Calculated properties

formula & system & functional & remark & Bader charge of W (ground state) [e] & Bader charge of W (with the core hole, counting its charge) [e] & range of the initial-state W 4f7/2 shifts over the like atoms (highest less lowest) [eV] \\
\hline
bare W(110) surface & surface W atom (bonded to 10 W, and to O of the adsorbate; 0.1 Å above the adsorbate-free surface's top heavy atom; one of 3 alike) beside intact adsorbed Si(OEt)4, θ = 0.88 nm⁻² & r²SCAN on r²SCAN+rVV10 geometries & partly dissociated, with a bond stretched by over 18%; at best metastable, as a reacted form is lower & 0.26 & -0.32 & 0.13 \\